According to r2SCAN, melt-quenched amorphous Si0.57Al0.26Sr0.17OxNy (N/(N+O) = 0.08) (remark: a learned potential made the glass) has a form. energy of -2.892 eV per atom.
At the r²SCAN with HSE06's shift level, amorphous Al52Si37K11 oxide (remark: a learned potential made the glass) shows a calculated band gap energy by the Tauc method of 6.08 eV and a refractive index at a wavelength of 633 nm of 1.544.
At the r2SCAN level, glassy B21.6P9.1Ca7.2O62.2 (remark: a learned potential made the glass) shows an ε(0) of 5.72.
According to r²SCAN+rVV10, melt-quenched amorphous Sn0.55Al0.36Ge0.09O1.82 (remark: a learned potential made the glass) has a mass density ρm of 5.449 g/cm3, an elastic modulus (E) of 143 GPa, a ⟨CN_cation⟩ of 5.39, an average bond distance of 1.974 angstrom and an energy of formation from the elements of -2.20 eV per atom.
According to r2SCAN, melt-quenched amorphous As5Ge6Se89 (remark: a learned potential made the glass) has an ε(0) of 8.64.
At the r²SCAN+rVV10 level, amorphous Si27Ta27Zr24Ti22 oxide (remark: a learned potential made the glass) shows a mass density ρm of 4.943 g/cm3, an elastic modulus (E) of 95.3 GPa, a ⟨CN_cation⟩ of 5.27, an average bond distance of 1.928 angstrom and an energy of formation from the elements of -3.18 eV per atom.
According to r²SCAN with HSE06's shift, amorphous Sb53Ge13Se34 (remark: a learned potential made the glass; this method failed a lab check: Tauc gap, between like materials) has a calculated band gap energy by the Tauc method of 0.319 eV.
According to r2SCAN, melt-quenched amorphous Sb43Se57 (remark: a learned potential made the glass) has an ε(0) of 29.3.
At the r2SCAN level, melt-quenched amorphous Hf0.63Ti0.37O2 (remark: a learned potential made the glass) shows an ε(0) of 22.1.
According to r²SCAN+rVV10, melt-quenched amorphous B0.6Mg0.22Si0.18OxNy (N/(N+O) = 0.2) (remark: a learned potential made the glass) has an average bond distance of 1.631 angstrom and an energy of formation from the elements of -2.31 eV per atom.
According to r2SCAN, melt-quenched amorphous Zn0.57Ga0.43O1.215 (remark: a learned potential made the glass) has an ε(0) of 11.8.
At the r²SCAN+rVV10 level, melt-quenched amorphous Se56Si44 (remark: a learned potential made the glass) shows a mass density ρm of 3.191 g/cm3, an elastic modulus (E) of 23.2 GPa, an average coordination number of 2.88, an average bond distance of 2.310 angstrom and an energy of formation from the elements of -0.291 eV per atom.